r2SCAN meta-GGA gives ScNaSiO₄ (Pnma) a distance to the next valence band of 0.00 eV.
r²SCAN+rVV10 predicts that InLaSb₂ (P4/mmm) has a field gradient Vzz (La) of -5.02 ×10²¹ V/m², a field gradient's asymmetry (La) of 0.00, a quadrupole coupling size (La) of 25.0 MHz, a highest NQR line (La) of 5.36 MHz, a field gradient Vzz (In) of 5.75 ×10²¹ V/m² and a field gradient's asymmetry (In) of 0.00.
r2SCAN meta-GGA gives Al₃Ni₄Si (P4/mmm) a volume of 11.5 Å³/atom.
r2SCAN meta-GGA gives AlFe₂B₂ MAB phase a resistivity times mean free path along worst axis of 45.7 ×10⁻¹⁶ Ω m² and a spin polarisation of current of 98 %.
r²SCAN + SOC gives Sr2ZnAsP (Cmc21) a valence split off energy of 0.13 eV, a valence spin splitting of 0.00 meV, a valence spin splitting coefficient α of 0.07 eV Å and a conduction spin splitting of 0.00 meV.
r2SCAN meta-GGA predicts that Ni₁₂Hf₂Si₇ (P3̄) has a states at Fermi level with spin-orbit coupling of 0.51 per eV per atom and a cohesive energy with spin-orbit coupling of 5.36 eV/atom.
r2SCAN meta-GGA predicts that CuCrS2 (P3m1) has a field gradient Vzz (Cu) of -3.56 ×10²¹ V/m², a field gradient's asymmetry (Cu) of 0.00, a quadrupole coupling size (Cu) of 18.9 MHz, a highest NQR line (Cu) of 9.47 MHz, a field gradient Vzz (Cr) of 0.88 ×10²¹ V/m² and a field gradient's asymmetry (Cr) of 0.00.
r2SCAN meta-GGA gives RuIrPd (P3m1) a permittivity at 633 nm (ε1) of -27 and a permittivity at 633 nm (ε2) of 36.
r2SCAN meta-GGA predicts that AuPd₅Ti₂ (Pbam) has a sizes of spin moments (with spin-orbit coupling, Ti) of 0.59 μB.
r²SCAN+rVV10 gives K₂TeSe₄ (C2/m) a distance to the next valence band of 0.66 eV.
r²SCAN+U+rVV10 predicts that Mn₂K₃I₂Cl₅ (I4/mmm) has a quadrupole coupling size (I) of 285 MHz and a highest NQR line (I) of 85.5 MHz.
r2SCAN meta-GGA gives Zn₅Cr (Cmmm) a states at the Fermi level per eV per atom of its element (Cr 3d) of 0.64 and a states at the Fermi level per eV per atom of its element (Zn 3d) of 0.008.